Computed values

PBEsol (partly with r²SCAN force constants) + T-matrix and Boltzmann transport predicts that a Cd_Si center in 3C-SiC (F-43m) (q = +1, S = 3/2, without phonon–carrier scattering, n_def = 1×10²⁰ cm⁻³) (remark: the same calculation in r2SCAN missed its lab check on dopants that give free carriers; leaves out scattering by the defect's spin or reorientation; may not be converged in the phonon mesh; from a small supercell, whose images affect the defect strongly; sensitive to a small gap between the defect's levels) has a LTC at 300 K with the defect modelled solely by its mass difference ΔM of 199 W/m-K. PBEsol (partly with r²SCAN force constants) + T-matrix and Boltzmann transport gives a Si_Zn center in ZnInGaO4 (R3m) (ordered approximant, +2 charged defect, excl. free-carrier scattering, directional avg.) (remark: the same calculation in r2SCAN missed its lab check on dopants that give free carriers; the defect's scattering is probably a little low; the real, disordered material conducts heat much less well) a lattice thermal conductivity at 300 K for a defect concentration of 1 × 10¹⁷ cm⁻³ of 23.2 W/m-K, a lattice thermal conductivity at 300 K for a defect concentration of 1 × 10¹⁸ cm⁻³ of 23.1 W/m-K, a κ_lat(300 K) at a defect concentration of 1×10¹⁹ cm⁻³ of 22.0 W/m-K, a k_ph (300 K, defect conc. 1e20 cm⁻³) of 17.3 W/m-K and a lattice thermal conductivity at 300 K for a defect concentration of 1 × 10²¹ cm⁻³ of 9.65 W/m-K. r²SCAN + T-matrix and Boltzmann transport predicts that an As_Al center in corundum (Al2O3) (charge state +2, free-carrier scattering neglected, defect concentration 1 × 10²⁰ cm⁻³, directionally averaged) (remark: this method missed its lab check on dopants that give free carriers) has a LTC at 300 K with the defect modelled solely by its mass difference ΔM of 33.8 W/m-K. HSE06 (partly with r²SCAN force constants) + T-matrix and Boltzmann transport predicts that a F_O center in tetragonal rutile SnO2 (charge state +1, free-carrier scattering neglected, directionally averaged) (remark: the same calculation in r2SCAN missed its lab check on dopants that give free carriers; the defect's scattering is probably a little low) has a lattice thermal conductivity at 300 K for a defect concentration of 1 × 10¹⁷ cm⁻³ of 47.7 W/m-K, a lattice thermal conductivity at 300 K for a defect concentration of 1 × 10¹⁸ cm⁻³ of 47.7 W/m-K, a κ_lat(300 K) at a defect concentration of 1×10¹⁹ cm⁻³ of 47.2 W/m-K, a k_ph (300 K, defect conc. 1e20 cm⁻³) of 43.5 W/m-K and a lattice thermal conductivity at 300 K for a defect concentration of 1 × 10²¹ cm⁻³ of 28.5 W/m-K. HSE06 (partly with r²SCAN force constants) + T-matrix and Boltzmann transport predicts that Au on Al's site in wurtzite AlN (P63mc) (charge +1, 3 unpaired electrons, no free-carrier scattering, averaged over directions) (remark: the same calculation in r2SCAN missed its lab check on dopants that give free carriers; the defect's scattering is probably a little low; leaves out scattering by the defect's spin or reorientation; from a small supercell, whose images affect the defect strongly) has a lattice thermal conductivity at 300 K for a defect concentration of 1 × 10¹⁷ cm⁻³ of 336 W/m-K, a lattice thermal conductivity at 300 K for a defect concentration of 1 × 10¹⁸ cm⁻³ of 317 W/m-K, a κ_lat(300 K) at a defect concentration of 1×10¹⁹ cm⁻³ of 253 W/m-K, a k_ph (300 K, defect conc. 1e20 cm⁻³) of 114 W/m-K and a lattice thermal conductivity at 300 K for a defect concentration of 1 × 10²¹ cm⁻³ of 26.2 W/m-K. HSE06 (partly with r²SCAN force constants) + T-matrix and Boltzmann transport gives B on Si's site in diamond cubic Si (Fd-3m) (charge -1, no free-carrier scattering, 1e20 defects/cm³) (remark: the same calculation in r2SCAN missed its lab check on dopants that give free carriers) a phonon thermal conductivity k_ph at 300 K for a Casimir length of 20 nm of 15.3 W/m-K, a phonon thermal conductivity k_ph at 300 K for a Casimir length of 100 nm of 34.2 W/m-K and a phonon thermal conductivity k_ph at 300 K for a Casimir length of 1000 nm of 67.8 W/m-K. r²SCAN + T-matrix and Boltzmann transport predicts that a Zn atom occupying a B lattice site in BN (boron nitride) (F-43m) (charge +1, 2 unpaired electrons, no free-carrier scattering) (remark: this method missed its lab check on dopants that give free carriers; the defect's scattering is probably a little low; leaves out scattering by the defect's spin or reorientation; rough, as its spin state depends on the k-points; sensitive to a small gap between the defect's levels) has a lattice thermal conductivity at 300 K for a defect concentration of 1 × 10¹⁷ cm⁻³ of 809 W/m-K, a lattice thermal conductivity at 300 K for a defect concentration of 1 × 10¹⁸ cm⁻³ of 774 W/m-K, a κ_lat(300 K) at a defect concentration of 1×10¹⁹ cm⁻³ of 619 W/m-K, a k_ph (300 K, defect conc. 1e20 cm⁻³) of 305 W/m-K and a lattice thermal conductivity at 300 K for a defect concentration of 1 × 10²¹ cm⁻³ of 91.6 W/m-K. PBEsol (partly with r²SCAN force constants) + T-matrix and Boltzmann transport gives a Li_Ga center in α-GaN (charge state -2, free-carrier scattering neglected, defect concentration 1 × 10²⁰ cm⁻³, directionally averaged) (remark: the same calculation in r2SCAN missed its lab check on dopants that give free carriers; the defect's scattering is probably a little low) a κ_L (300 K, defect IFC perturbation only) of 122 W/m-K. r²SCAN + T-matrix and Boltzmann transport gives B on Mg's site in MgO (Fm-3m) (charge +1, B relaxed off the site, no free-carrier scattering) (remark: this method missed its lab check on dopants that give free carriers; the defect's scattering is probably a little low) a lattice thermal conductivity at 300 K for a defect concentration of 1 × 10¹⁷ cm⁻³ of 53.8 W/m-K, a lattice thermal conductivity at 300 K for a defect concentration of 1 × 10¹⁸ cm⁻³ of 53.6 W/m-K, a κ_lat(300 K) at a defect concentration of 1×10¹⁹ cm⁻³ of 51.7 W/m-K, a k_ph (300 K, defect conc. 1e20 cm⁻³) of 40.4 W/m-K and a lattice thermal conductivity at 300 K for a defect concentration of 1 × 10²¹ cm⁻³ of 21.1 W/m-K. r²SCAN + T-matrix and Boltzmann transport gives the O vacancy in β-Ga2O3 (3-coordinated O site shared by two Ga octahedra, 1×10²⁰ defects per cm³ with charge +2, phonon scattering by electrons and holes omitted, b axis shortest and a axis longest) (remark: this method missed its lab check on dopants that give free carriers; the defect's scattering is probably a little low; a lower structure may have been missed; this charge state may not be the stable one) a κ_L along a at 300 K of 10.2 W/m-K, a κ_ph (∥ b, T = 300 K) of 15.3 W/m-K and a lattice thermal conductivity perpendicular to the ab plane at 300 K of 12.9 W/m-K. HSE06 (partly with r²SCAN force constants) + T-matrix and Boltzmann transport gives La on Si's site in β-Si3N4 (P63/m) (charge -1, La relaxed off the site, like an interstitial beside a vacancy, no free-carrier scattering, averaged over directions) (remark: the same calculation in r2SCAN missed its lab check on dopants that give free carriers; the defect's scattering is probably a little low; this method makes the pure crystal's conductivity far too high) a lattice thermal conductivity at 300 K for a defect concentration of 1 × 10¹⁷ cm⁻³ of 203 W/m-K, a lattice thermal conductivity at 300 K for a defect concentration of 1 × 10¹⁸ cm⁻³ of 193 W/m-K, a κ_lat(300 K) at a defect concentration of 1×10¹⁹ cm⁻³ of 142 W/m-K and a k_ph (300 K, defect conc. 1e20 cm⁻³) of 54.9 W/m-K.